Computed values

MgLa3Al2 (P4/mmm), Zn atom occupying an Al lattice site, 1 in 8
functional: r2SCAN
lattice parameter along the a axis: 3.813 angstrom
lattice constant c: 11.92 angstrom
mean dopant-site bond length (CN = 8): 3.260 angstrom
lattice volume change on a per-atom basis: -0.393 %

Zn4Sn3SiP8 (C2)
functional: HSE06
calculated E_gap: 1.93 eV

ReSeTe (P-1), sheet, 2 layers
functional: HSE06+D3
calculated minimum direct energy gap: 1.780 eV

Ir2In3 (0001) (P-3m1), 11.0 Å film
functional: LDA
vacuum work function: 4.49 eV

CrIr (P-6m2), (11-20) surface, 4.0 Å film
functional: r²SCAN+SOC
vacuum work function: 4.08 eV

ordered TiS1.5Te0.5 (Pm)
functional: PBEsol+DMFT
largest screened d-shell local moment in the paramagnetic phase: 0.101 Bohr magnetons
largest instantaneous d-electron local moment: 1.496 Bohr magnetons
quasiparticle mass enhancement factor m*/m_b: 1.114

Zr4AlC2Sb (P-6m2), neutral vacant Sb site, 32-atom cell
functional: HSE12s
average DOS within approximately ±0.4 eV of the Fermi level: 0.391 states/eV per atom

La6Rh2CoAu (R3), Pt atom occupying a Rh lattice site (next to 1 Au and 6 La), 1 in 8
functional: r2SCAN
average DOS within approximately ±0.4 eV of the Fermi level: 0.830 states/eV per atom